{"formula": "Ag2PdS2", "sg": "Cmc2_1", "xc": "r2SCAN", "remark": "without LO-TO splitting", "ω_max(Γ) [1/cm]": 309}
{"formula": "KTaO3", "sg": "Cmmm", "xc": "PBEsol", "remark": "without LO-TO splitting", "ω_max(Γ) [1/cm]": 806, "measured": "KTaO3 (cubic perovskite, Pm-3m): highest zone-centre phonon 838 cm⁻¹ (295 K, infrared reflectance)"}
{"formula": "GeSi5", "sg": "I-4m2", "case": "at a pressure of 2 GPa", "xc": "r2SCAN", "remark": "without LO-TO splitting", "ω_max(Γ) [1/cm]": 516}
{"formula": "Sr6SnPbNF", "sg": "F-43m", "xc": "LDA", "remark": "without LO-TO splitting", "ω_max(Γ) [1/cm]": 401}
{"formula": "Ag3TeF", "sg": "R3", "xc": "r2SCAN", "remark": "without LO-TO splitting", "ω_max(Γ) [1/cm]": 271}
{"formula": "YAgAs", "sg": "P-6m2", "xc": "PET-OMat-S (machine-learned potential)", "remark": "without LO-TO splitting", "ω_max(Γ) [1/cm]": 215}
{"formula": "Al2SbBi", "sg": "I-42d", "xc": "PBEsol", "remark": "without LO-TO splitting", "ω_max(Γ) [1/cm]": 325}
{"formula": "CaIn3", "sg": "Fm-3m", "xc": "LDA", "remark": "without LO-TO splitting", "ω_max(Γ) [1/cm]": 164}
{"formula": "Pt2Ga2Al", "sg": "P-3m1", "xc": "PBEsol", "remark": "without LO-TO splitting", "ω_max(Γ) [1/cm]": 318}
{"formula": "chalcopyrite AgGaTe2", "xc": "PET-OMat-S (machine-learned potential)", "remark": "without LO-TO splitting", "ω_max(Γ) [1/cm]": 190}
{"formula": "ScAsS2", "sg": "P1", "xc": "PBEsol", "remark": "without LO-TO splitting", "ω_max(Γ) [1/cm]": 366}
{"formula": "AuMg3Zn2", "sg": "Amm2", "xc": "PET-OMat-S (machine-learned potential)", "remark": "without LO-TO splitting", "ω_max(Γ) [1/cm]": 297}
{"formula": "FrK2I2Br", "sg": "Cm", "case": "constrained to the FrRb2I2Br lattice", "xc": "PBEsol", "remark": "without LO-TO splitting", "ω_max(Γ) [1/cm]": 119}
{"formula": "VClBr3", "sg": "Pmn2_1", "case": "at a pressure of 1 GPa", "xc": "rVV10", "remark": "without LO-TO splitting", "ω_max(Γ) [1/cm]": 448}
{"formula": "RhGaS", "sg": "Pmn2_1", "case": "under uniaxial strain of +1% in the [010] direction", "xc": "r2SCAN", "remark": "without LO-TO splitting", "ω_max(Γ) [1/cm]": 396}
{"formula": "Hf4N", "sg": "Pm-3m", "case": "-2.25% uniaxial strain along [001]", "xc": "r2SCAN", "remark": "without LO-TO splitting", "ω_max(Γ) [1/cm]": 531}
{"formula": "AcZn2PN4", "sg": "I-42m", "case": "+1.5% isotropic strain within the (100) plane", "xc": "r2SCAN", "remark": "without LO-TO splitting", "ω_max(Γ) [1/cm]": 845}
{"formula": "Cd2Zn3S3Te2", "sg": "R3m", "xc": "PBEsol", "remark": "without LO-TO splitting", "ω_max(Γ) [1/cm]": 322}
{"formula": "LiInTe2", "sg": "P-3m1", "xc": "PET-OMat-S (machine-learned potential)", "remark": "without LO-TO splitting", "ω_max(Γ) [1/cm]": 217}
{"formula": "ZrRuAg2", "sg": "I4/mmm", "xc": "LDA", "remark": "without LO-TO splitting", "ω_max(Γ) [1/cm]": 227}
{"formula": "Cd2Zr3O8", "sg": "C2/m", "case": "under uniaxial strain of -0.8% in the [001] direction", "xc": "PBEsol", "remark": "without LO-TO splitting", "ω_max(Γ) [1/cm]": 650}
{"formula": "Nb6Cu3Ag", "sg": "Amm2", "case": "-0.75% isotropic strain within the (010) plane", "xc": "PET-OMat-S (machine-learned potential)", "remark": "without LO-TO splitting", "ω_max(Γ) [1/cm]": 243}
{"formula": "HfAuAl", "sg": "F-43m", "xc": "LDA", "remark": "without LO-TO splitting", "ω_max(Γ) [1/cm]": 265}
{"formula": "VRh", "sg": "Pm-3m", "xc": "optPBE-vdW", "remark": "without LO-TO splitting", "ω_max(Γ) [1/cm]": 156}